Calculated properties

Crystal, Symmetry, Functional, Remark, Result
Cs3Mo2Cl9, R3m, r²SCAN+U, -, net magnetization 0.00 T; energy by which FM order is favored over the best competing order -38 meV per magnetic atom
cobalt monoxide, C2/m, r²SCAN+U, -, net magnetization 0.00 T; energy by which FM order is favored over the best competing order -57 meV per magnetic atom
Sr3Co3O8, P-3m1, r²SCAN+U, -, net magnetization 0.43 T
VF3, Imma, r²SCAN, -, net magnetization 0.40 T; energy by which FM order is favored over the best competing order 13 meV per magnetic atom
CaMn2P2, P-3m1, r²SCAN+rVV10, -, net magnetization 0.00 T
Rb2LiCoF6, R-3m, r²SCAN+U, the magnetic order is undecided, net magnetization 0.00 T; energy by which FM order is favored over the best competing order 0.0 meV per magnetic atom
Pb2MnHfO6, Fm-3m, r²SCAN, -, net magnetization 0.00 T
Li2CoGe, F-43m, r²SCAN, -, net magnetization 0.00 T; absolute spin polarisation at the Fermi level 0.0 %; energy by which FM order is favored over the best competing order -102.6 meV per magnetic atom
cubic caesium silver iron chloride, -, r²SCAN+U, -, net magnetization 0.00 T; energy by which FM order is favored over the best competing order -39.3 meV per magnetic atom
Cs3W2F9, R3m, r²SCAN+U, -, net magnetization 0.00 T; energy by which FM order is favored over the best competing order -182 meV per magnetic atom
K2CrReO6, Fm-3m, r²SCAN+U, -, net magnetization 0.00 T
orthorhombic dicobalt silicide, -, r²SCAN, -, net magnetization 0.57 T; absolute spin polarisation at the Fermi level 29 %